Compound  System  Functional  Remark  Result
bare Cu(111)  C atom (in C11H10Co2O5; bonded to H, C and 2 Co) of the adsorbed product of the step CCTBA → CO* + C11H10Co2O5* (CCTBA dissociates at its Co-C bond), coverage 1.14 per nm²  RPBE ΔSCF on r²SCAN+rVV10 geometries  its lab check passed, but had no case like this; the product may have lower forms  EB(C 1s) (EF = 0, calibrated to one experimental line) 283.81 eV
clean monoclinic ZrO2(001) surface  C atom (in CH3O; bonded to 3 H and O) of reacted MeOH (split into CH3O (on Zr) and H (on O)), coverage 0.93 per nm²  HSE06 ΔSCF on r²SCAN+rVV10 geometries  its lab check passed, but had no case like this; the surface is metastable, as it has a lower form; other products may be lower  BE(C 1s) relative to E_vac of the surface prior to adsorption (single-line experimental calibration) 291.74 eV